DFT results

bare Ir(111), C atom (bonded to 3 H and N; C-N 1.47 Å; one of 5 alike) of intact adsorbed Al(NMe2)3, coverage 0.98 per nm² | PBEsol ΔSCF on r2SCAN+rVV10 geometries (remark: its lab check passed, but had no case like this) | binding energy of the C 1s photoemission line (zero at the Fermi level, calibrated using one measured line): 284.91 eV
reaction Ru(C2H5)Cp(CO)2* → Ru(C2H5)(CO)2* + (Cp)* on Ru(0001) precovered with 3.8 NH per nm², in-plane cell area 1.59 nm² | rev-vdW-DF2 (remark: this method missed its lab check on clean surfaces' barriers; DFT didn't follow the whole path; the clean surface's value is doubtful; it binds differently on the clean surface) | coverage-induced shift of the transition-state energy from its clean-surface value, both relative to the gas phase: 0.51 eV
the reaction MoOF4* → MoF4* + O* on Mo(110) precovered with 7.1 CH3 per nm², 1.12 nm² cell | rev-vdW-DF2 (remark: the layer rearranges into a higher form than its reference, and a lower one may exist) | Mo-O bond length in the transition state (breaking bond): 2.62 Å | transition-state imaginary-mode wavenumber with immobile slab atoms, sign dropped: 67 cm-1 | net Bader charge on the adsorbate in the activated complex: -2.22 e | ZPVE correction to the forward barrier height: -0.01 eV
amorphous oxide of In and Ga in the atomic ratio 1:5, Ga atom (with a share of the trapped electrons; neighbours O at 1.82, 1.86 and 1.91 Å; nearest metal Ga at 2.43 Å; 1.27 Å from the defect) at an O vacancy (charge 0; the missing O was bonded to 1 In and 2 Ga; nearest metals Ga at 1.3 Å, Ga at 1.8 Å, In at 2.4 Å, Ga at 3.3 Å and Ga at 3.6 Å) | r2SCAN meta-GGA (remark: not checked against measurements; a learned potential made the glass; with the core hole its sign may differ) | Ga 1s binding energy shift in the initial-state approximation, relative to the Ga mean in the pristine film: -0.55 eV | initial-state contribution to the Ga 1s binding energy shift, referenced to the same atom with no defect present: -0.06 eV
the reaction (CH3)3CNH2* → CH3C(CH2)(CH3)NH2* + H* on Rh(111) precovered with 3.0 PF3 per nm², 1.01 nm² cell | r2SCAN+rVV10//rev-vdW-DF2 (remark: the same calculation in rev-vdW-DF2 missed its lab check on clean surfaces' barriers; any barrier to entering the layer is left out; the slab's lower magnetic state isn't used) | transition-state energy relative to the gas-phase reactant: -1.12 eV
wurtzite AlN (P6$_{3}$mc), Li–Y defect pair ($\mathrm{Li_{Al}}$–$\mathrm{Y_{Al}}$), charge -1, spin 1/2, about Cs symmetry, nucleus: N with 3 Al at 1.82 to 1.84 Å and 1 Li at 1.95 Å, 3.08 Å from the atom with the most spin, mean of 2 alike | r2SCAN on HSE06 geometries (remark: the sign means little, as η is near 1) | ¹⁴N nuclear quadrupole coupling constant: -0.46 MHz
second transition state for cleavage of the Si-N bond in the silicon nitride cluster model Si(OH)$_{3}$-NHSiH$_{3}$ by aqueous HF$_{2}$⁻, 2 further explicit waters, etchant at 1 mol/L, associative path; at this point: 2 H transfers | B3LYP-D4/C-PCM | distance between the central Si and the leaving N: 1.817 Å | magnitude of the imaginary frequency ν‡: 1060 cm-1
Ti-doped polar orthorhombic Hf$_{0.25}$Zr$_{0.75}$O$_{2}$ (Pca2₁) with Ti on 3.12% of cation sites, zero stress, single Zr$_{24}$Hf$_{7}$TiO$_{64}$ SQS, homogeneous polarization switching via the tetragonal phase | r2SCAN+rVV10 | mean anion displacement relative to the cations: 0.569 Å | path-averaged dynamical charge of the anion: -1.97 e
amorphous Si$_{3}$N$_{4}$ with 4.3 NH$_{2}$/nm² and 4.3 NH/nm², band of the Si-N stretch of NH bonded to two Si (mixed with the Si-N stretch of NH2 bonded to Si; one mode per cell) at the reacting site before the step N-H* + Hf(NMe2)4 → N-Hf(NMe2)3* + HNMe2, in-plane cell area of 1.2 nm² | DFT (PBEsol) (remark: one small patch, and a learned potential made the glass) | mean internuclear distance r of the bonds taking part in the stretch: 1.719 Å
4H-SiC (P6$_{3}$mc), Al–N defect pair ($\mathrm{Al_{Si}}$–$\mathrm{N_{C}}$), 4H polytype, charge 0, on the Si site with 4 C at 1.88 to 1.89 Å and the C site with 4 Si at 1.88 to 1.90 Å, atom: C with 3 Si at 1.84 to 1.86 Å and 1 Al at 1.96 Å, 2.0 Å from the defect | HSE06 ΔSCF on r2SCAN geometries (remark: such values missed their lab check) | ΔE$_{B}$(C 1s) relative to the same site in the perfect lattice: -0.62 eV | ΔE$_{B}$(C 1s) relative to the perfect-crystal C site average: -0.64 eV
α-Al$_{2}$O$_{3}$, C–vacancy defect pair ($\mathrm{C_{O}}$–$\mathrm{v_{O}}$), total magnetic moment 0 μB for q = 0 and 1 μB for q = -1 | HISS (remark: a lower electronic state was found; such values missed their lab check) | vertical luminescence energy for conduction-band electron capture, initial defect charge 0: 2.22 eV | vertical optical transition energy for electron ionization at q = -1: 5.22 eV | vertical transition energy for radiative hole capture, initial charge state -1: 4.22 eV | vertical optical transition energy for hole ionization at q = 0: 7.23 eV
HfZrO4 (Pc), Si on Hf's site next to W on Hf's site, polar orthorhombic phase, Hf and Zr in alternate (001) planes, charge -1, spin 3/2, about C1 symmetry, nucleus: Zr with 7 O at 2.06 to 2.30 Å, 3.34 Å from the atom with the most spin | HSE06 hybrid DFT (remark: hardly checked against measurements for such a metal; the isotropic part is numerically unsure by about 3 MHz; the isotropic part lacks core polarization) | ⁹¹Zr hyperfine interaction tensor eigenvalue closest to zero: -5.76 MHz | zirconium-91 principal hyperfine coupling (intermediate in magnitude): -6.45 MHz | ⁹¹Zr hyperfine interaction tensor eigenvalue of greatest magnitude: -6.72 MHz
polar orthorhombic (Pca21) ZrO2 with Zn on 3.12% of the cation sites and W on 3.12% of the cation sites, stress-free, one quasi-random Zr30ZnWO64 cell, uniform polarization reversal through the tetragonal structure | DFT (PBEsol) (remark: the same calculation in r2SCAN+rVV10 missed its lab check; real films switch at far lower fields) | forward intrinsic coercive field (maximum-slope estimate from the switching path): 6.3 MV/cm | E$_{c}$ (intrinsic, max. path slope, backward): 10.0 MV/cm
a 5-layer stack of InSe in AbbA BccB AbbA BccB CaaC stacking, sites lettered from the bottom, anions in capitals | HSE06 on r2SCAN+rVV10 geometries (remark: not checked against measurements) | conduction band minimum at Γ relative to the top vacuum level: -4.449 eV | fraction of the CBM probability density in layer 1 from the bottom: 13 % | fraction of the CBM probability density in layer 2 from the bottom: 24 % | fraction of the CBM probability density in layer 3 from the bottom: 26 % | fraction of the CBM probability density in layer 4 from the bottom: 23 % | fraction of the CBM probability density in layer 5 from the bottom: 14 %
polar Pca2₁ ZrO$_{2}$ with cation-site fractions of 3.12% Si and 3.12% Ce, stress-free, single Zr$_{30}$SiCeO$_{64}$ special quasirandom structure, collective polarization reversal through the Pbcm intermediate with oxygen crossing the cation planes | DFT-LDA (remark: the same calculation in r2SCAN+rVV10 missed its lab check; real films switch at far lower fields) | forward intrinsic coercive field (maximum-slope estimate from the switching path): 16.8 MV/cm | E$_{c}$ (intrinsic, max. path slope, backward): 14.7 MV/cm
CCHCH$_{2}$CHCCH$_{2}$CH$_{2}$CO(ads) → CCHCH$_{2}$CHCCHCH$_{2}$CO(ads) + H(ads) on the Pt(111) surface | RPBE//rev-vdW-DF2 (remark: not checked against measurements) | Δ$_{r}$E for separately adsorbed species: 0.16 eV
zinc-blende CdTe (F$\bar{4}$3m), Ru dopant on a Cd site ($\mathrm{Ru_{Cd}}$), charge +2, atom: Te with 1 Ru at 2.55 Å and 3 Cd at 2.98 Å, 2.6 Å from the defect | r2SCAN meta-GGA | net Bader charge on Te in the ground state: -0.35 e | change in Te Bader charge relative to the perfect crystal: 0.25 e
NiSi(010) slab with one Ag atom substituted at the Ni site 3.3 Å below its Ni/Si-terminated surface, lattice constants ordered b < a < c | RPBE on rescaled rev-vdW-DF2 geometries (remark: the same calculation in rev-vdW-DF2 missed its lab check on pure metals) | ΔE for host + Ag(s) → host with Ag replacing one Ni + Ni(s, ferromagnetic): 2.32 eV | E$_{segr}$ from a like site at 5.0 Å depth to this site (negative if exothermic): -0.04 eV
Si(111) surface, reconstructed (2×2) with adatoms and rest atoms and initially bare, after adsorbing 7.8 HF per square nanometre, reaction HF(g) → HF(surface, split or whole), surface area of 1.53 nm² per cell | rev-vdW-DF2//r2SCAN+rVV10 (remark: r2SCAN+rVV10 missed its lab check on metals; a rebuilt layer, which a real surface needn't reach) | mean reaction energy between zero coverage and this coverage: -2.08 eV | interval-averaged reaction energy (coverage from 5.9/nm² to the current coverage): -0.69 eV
short-circuited Ru(0001)/HfO$_{2}$(111)/Ru(0001) capacitor with a polar Pca2_1 film, 6 cation planes thick, hcp Ru strained to fit the film, abrupt single-domain model, polarization counted from cubic fluorite, with 1/2 O removed and 1/2 F added for each outermost cation at its top interface | LDA on r2SCAN+rVV10 geometries (remark: not checked against measurements) | change in mean electron barrier of both interfaces on polarization reversal (P$_{up}$ − P$_{down}$): 0.04 eV | net energy change on reversing the polarization from down to up: -0.10 J/m2
paraguanajuatite (Bi$_{2}$Se$_{3}$), Cu dopant on a Bi site ($\mathrm{Cu_{Bi}}$) | r2SCAN+rVV10 with HSE06 band edges + a polaron self-interaction correction (remark: spin-orbit coupling matters here, and is left out; less sure for a partly filled d or f shell; this method missed its lab check) | ε(2-/-) − E$_{v}$: 0.15 eV | E$_{c}$ − ε(2-/-): 0.66 eV
rutile TiO2 (P42/mnm), Co on Ti's site, charge -1, spin 2, about D2h symmetry, nucleus: Ti with 6 O at 1.90 to 1.99 Å, 2.93 Å from the atom with the most spin, mean of 2 alike | PBEsol on HSE06 geometries (remark: hardly checked against measurements for such a metal; the ground state is unsure) | A$_{iso}$(⁴⁷Ti): 0.49 MHz | ⁴⁷Ti anisotropic hyperfine coupling b (A∥ = a + 2b): -0.15 MHz
bare, unpassivated (110) RuAl, surface Ru atom (bonded to 6 Al and 4 Ru, and to 2 C of the adsorbate; 0.1 Å above the adsorbate-free surface's top heavy atom; one of 2 alike) beside intact adsorbed Pt(MeCp)Me3, areal coverage of 1.00 per square nanometer | r2SCAN on r2SCAN+rVV10 geometries (remark: partly dissociated, with a bond stretched by over 18%; at best metastable, as a reacted form is lower) | Ru Bader charge (ground state): -1.51 e | net Bader charge of the core-ionized ruthenium atom, core-hole charge included: -1.43 e
cubic Cu (Fm$\bar{3}$m), randomly distributed Hf_Cu substitutional defects, defect-to-lattice-site ratio 12.0:100 | DFT (PBEsol) | root-mean-square displacement of atoms from their ideal lattice positions: 0.20 Å | max. principal strain vs. ideal crystal of equal volume, any cell, ±2 % points: 1.4 %
dissociation of adsorbed cyclo[CH$_{2}$CH$_{2}$CH$_{2}$CHCH] into adsorbed cyclo[CH$_{2}$CH$_{2}$CHCHCH] and adsorbed H on the Si-terminated ZrSi$_{2}$(021) slab (axis convention c < a < b) | RPBE//rev-vdW-DF2 (remark: not checked against measurements) | Δ$_{r}$E for separately adsorbed species: 0.19 eV
gas-phase dissociative electron attachment e⁻ + Ti(C5Me5)H3 → Ti(C5Me5)H2⁻ + H | PBE0-D3(BJ)//ωB97X-D3(BJ) (remark: not checked against measurements) | thermodynamic threshold energy at 0 K: 1.54 eV
bromine-modified Y$_{2}$O$_{3}$(111) (bixbyite, bare starting surface, 6.2 substitutions/nm², each replacing one O with 2 Br), surface area of 1.94 nm² per cell | r2SCAN+rVV10 (remark: a rebuilt layer, which a real surface needn't reach) | shift of the vacuum level from the unmodified surface, relative to the potential deep in the slab: 2.44 eV
cubic AlCo (Pm$\bar{3}$m), Al lattice sites left vacant at random, 6.1 per 100 lattice sites, i.e. 12% of the Al sublattice, ferromagnetic initialization | DFT (PBEsol) (remark: not fully relaxed) | root-mean-square displacement of atoms from their ideal lattice positions: 0.08 Å | max. principal strain vs. ideal crystal of equal volume, any cell, ±2 % points: 0.2 %
amorphous oxide of In and Ga in the atomic ratio 1:1, Ga atom (bonded to 5 O; 3.67 Å from the defect) at an O vacancy holding two H (charge +2; as one H on metal and a hydroxyl; the missing O was bonded to 2 In and 1 Ga; nearest metals Ga at 1.8 Å, In at 2.3 Å, In at 2.9 Å, In at 3.7 Å and Ga at 3.7 Å) | LAK on r2SCAN geometries (remark: such values missed their lab check; a learned potential made the glass) | quadrupole interaction constant C_Q of the ⁷¹Ga nucleus: -14.0 MHz
zinc-blende SiGe (F$\bar{4}$3m), Ag dopant on a Si site ($\mathrm{Ag_{Si}}$), an ordered alloy, charge 0, spin 1/2, about Cs symmetry, nucleus: Ag with 4 Ge at 2.47 to 2.54 Å, part of the defect, 2.53 Å from the atom with the most spin | PBEsol on HSE06 geometries (remark: transition-metal guests' couplings missed their lab check; not the lowest state that a search found; not HSE06's ground state; may be spin-contaminated; sensitive to the k-mesh; rough, as it's sensitive to the k-mesh) | isotropic hyperfine coupling constant of ¹⁰⁷Ag: 4.16 MHz | axial component b of the ¹⁰⁷Ag hyperfine tensor (A$_{∥}$ = A$_{iso}$ + 2b): 11.8 MHz
gas-phase dissociative electron attachment e⁻ + Ni(OH)(hfac) → Ni(hfac) + OH⁻, hfac: hexafluoroacetylacetonato | ωB97M-V//ωB97X-D3(BJ) (remark: not checked against measurements) | thermodynamic threshold energy at 0 K: 1.66 eV
amorphous oxide of In and Ga in the atomic ratio 1:2, Ga atom (bonded to 4 O; 3.58 Å from the defect) at an O vacancy (charge +2; the missing O was bonded to 1 In and 2 Ga; nearest metals Ga at 1.8 Å, In at 2.1 Å, Ga at 2.6 Å, Ga at 3.2 Å and In at 3.3 Å) | r2SCAN meta-GGA (remark: not checked against measurements; a learned potential made the glass; includes a lasting rearrangement of the glass; without the cell's charged background, about 0.2 eV higher per unit of positive charge; with the core hole its sign may differ) | Ga 1s binding energy shift in the initial-state approximation, relative to the Ga mean in the pristine film: 0.85 eV | initial-state contribution to the Ga 1s binding energy shift, referenced to the same atom with no defect present: 0.47 eV